Calculated properties

We ran DFT-LDA on ZrCu (space group Pm-3m, no. 221) (under uniaxial strain of -1% in the [110] direction) and found that its mean atomic volume is 16.0 Å^3/atom.